Computed values

We ran r²SCAN on B2PN [#156] and found that its ΔEf is -0.29 eV per atom.
We ran r2SCAN+rVV10 on Ca3PCl3 [Pm-3m] and found that its ΔEf is -2.37 eV per atom.
We ran r²SCAN on KPt2P [#129] and found that its ΔEf is -0.53 eV per atom.
We ran r2SCAN+U on PbNiMnO6 [#149] and found that its ΔEf is -1.20 eV per atom.
When MgZrTeO6 [P312] is calculated with r²SCAN, the ΔEf is -2.30 eV per atom.
When In2ZrI6 [P21/c] is calculated with r2SCAN+rVV10, the ΔEf is -0.84 eV per atom.
When MgGa2Te4 [#166] is calculated with r2SCAN+rVV10, the ΔEf is -0.55 eV per atom.
When HgPt7O16 [#12] is calculated with r²SCAN, the ΔEf is -0.51 eV per atom.
When ReCo3Si4 [#146] is calculated with r²SCAN, the ΔEf is -0.38 eV per atom.
We ran optB86b-vdW on Sc2SiI2 [#166] and found that its ΔEf is -1.06 eV per atom.
When DyIrSi [Pnma] is calculated with r²SCAN, the ΔEf is -1.16 eV per atom.
We ran r²SCAN on CaDy2ThS6 [#11] and found that its ΔEf is -2.35 eV per atom.
When CaAuAl2 [#63] is calculated with r²SCAN, the ΔEf is -0.63 eV per atom.
We ran r²SCAN on KNa3O2 [#224] and found that its ΔEf is -1.22 eV per atom.
When KMnO4 [#121] is calculated with r2SCAN+U, the ΔEf is -1.34 eV per atom. Experiment gives KMnO4 (Pnma) a formation enthalpy of -837.2 kJ/mol (298.15 K).
We ran r2SCAN+rVV10 on Rb3TlCl4 [#229] and found that its ΔEf is -2.01 eV per atom.